Calculated properties

At the DFT-r2SCAN level, K3SiTe3 (001) in C2/m shows a surface energy per unit area of 0.27 J m⁻².

At the DFT-r2SCAN level, SrW5Si3 in Pmma shows a heat of formation of -0.17 eV atom⁻¹.

According to DFT-HSE06, ZnBeSe2 in I-42d has a computed lowest direct bandgap of 3.61 eV.

At the DFT-r2SCAN level, ZnScO2 in P-4m2 shows a heat of formation of -2.69 eV atom⁻¹.

At the SCAN level, K3BAs2 in P42/mnm shows a heat of formation of -0.37 eV atom⁻¹.

At the r2SCAN+rVV10 level, Te4SO4 in P-1 (no spin) shows a ρ_calc of 5.12 g/cc and an atomisation energy per atom of 3.44 eV atom⁻¹.

At the DFT-r2SCAN level, CoPd2Zn3 in P4/mmm shows a magnetization M of 0.00 Bohr magnetons per atom.

According to DFT-r2SCAN, Sc4Ti2O3N3 in P-3m1 has a V/N of 10.5 Å³/atom.